Simulation summary

Task: estimate the transition-state theory on r2SCAN+rVV10 result for a Pt adatom on Cu(111) (remark: this method missed its lab check on barriers; only a scale, as the barrier is under 3 kT).
Answer: Γ_hop per path in the easiest direction at 25 °C 2.6e+11 s⁻¹, Γ_hop per path in the easiest direction at 100 °C 3.9e+11 s⁻¹, Γ_hop per path in the easiest direction at 250 °C 6.1e+11 s⁻¹ and Γ_hop per path in the easiest direction at 400 °C 7.9e+11 s⁻¹